Simulation summary

| formula | symmetry | system | functional | result |
|---|---|---|---|---|
| ordered In₀.₇₅Ga₀.₂₅Se | P1 | point defect V_Se× (site 2 of 8), relative to the pure elements, supercell of 32 atoms | r2SCAN+D3(BJ) | defect formation energy 2.53 eV |
| ordered Cu₂MgSi₀.₅Ge₀.₅S₄ | Amm2 | - | GGA-PBEsol | energy of formation -0.69 eV per atom |